Formula & Space group & Case & experiment & Functional & Result \\
\hline
V$_{2}$Tm$_{2}$O$_{7}$ pyrochlore & - & - & - & r2SCAN & average volume per atom 11.0 Å³ per atom \\
AlGaN$_{2}$ & Pna2$_{1}$ & $\mathrm{V_{Ga}}$[0] & - & r2SCAN & change in total supercell magnetisation on introducing a vacancy 3 μ_B \\
RhNbTe$_{5}$ & Cmcm & (041) slab & - & r2SCAN+rVV10 & specific surface energy 0.30 J m⁻² \\
β-zirconium monosilicide & - & - & ZrSi (B27 orthorhombic, Pnma): density 5.56 g/cm³ & r2SCAN & crystallographic density D$_{x}$ 5.62 g/cm³; decomposition energy (negative if stable) -103 meV per atom; atomisation energy per atom 6.16 eV per atom; density of states at the Fermi level 0.24 per eV per atom \\
pyrochlore samarium dititanate & - & - & - & r2SCAN+rVV10 & average volume per atom 12.1 Å³ per atom \\
Ti2MoIn & P4/mmm & - & - & r2SCAN & net magnetization 0.00 Bohr magnetons per atom \\
SnBaS$_{3}$ & Pnma & - & - & r2SCAN+rVV10 & minimum energy separation to the next conduction band for states near the CBM 0.00 eV; effective electron mass m$_{n}$* in the direction of lowest mass 0.35 m₀; heaviest principal electron mass 1.89 m₀; energy separation between the CBM and the opposite-spin conduction band edge 0.00 eV; vertical energy gap from the conduction band edge to the next band up 0.11 eV; smallest energy separation to the next band among states near the valence band maximum 0.00 eV \\
PtAl16Ti7O40 & Fmm2 & - & - & r2SCAN & crystallographic density D$_{x}$ 4.07 g/cm³; decomposition energy (negative if stable) 43 meV per atom; atomisation energy per atom 6.42 eV per atom \\